Computed values

According to HISS, a LaCu2F6(110) slab (#12) (14.7 Å thick film) has a magnetization M of 0.11 μB/atom.
At the HSE level, a Mn3Pd7(100) slab (#12) (13.6 Å thick film) (remark: not the ground state) shows a magnetization M of 1.48 μB/atom.
At the r²SCAN level, a TiTa2Te4(110) slab (#12) (10.4 Å thick film) shows a magnetization M of 0.19 μB/atom.
At the HSE level, a Ta2VFe(110) slab (#123) (6.5 Å thick film) shows a magnetization M of 0.75 μB/atom.
According to DFT-LDA, Fe5Si (#164) has a magnetization M of 1.52 μB/atom.
According to GGA-PBEsol, a NpIr2Si2(100) slab (#129) (6.1 Å thick film) (remark: not the ground state) has a magnetization M of 0.79 μB/atom.
At the ωB97X level, Gd2O3 (gadolinium oxide) (#12) shows a magnetization M of 2.80 μB/atom.
According to BEEF-vdW, a (100)-cut slab of Co2Pd2Ni5 (around 10 Å in thickness, indices relative to the ordered structure's axes, outermost Co exchanged for Pt) has a magnetization M of 0.71 μB/atom.
According to LDA+U, a rosiaite-type manganese antimonate(11-20) slab (7.8 Å thick film) has a magnetization M of 0.56 μB/atom.
According to DFT-LDA, double perovskite Ba2NiMoO6 has a magnetization M of 0.20 μB/atom.
According to SCAN+rVV10, DyVO4 (dysprosium vanadate) (#88) has a magnetization M of 0.83 μB/atom.
According to HSE, a NiGaF6(10-10) slab (#148) (5.6 Å thick film) has a magnetization M of 0.25 μB/atom.